First-principles data

CaSc<sub>2</sub>HfO<sub>6</sub> (R32)
functional: PBE
formation energy from the elements: -3.3 eV per atom

BaSc<sub>2</sub>HfO<sub>6</sub> (R32)
functional: LDA
remark: doubtful: it includes the strain energy of another functional's geometry
formation energy from the elements: -3.5 eV per atom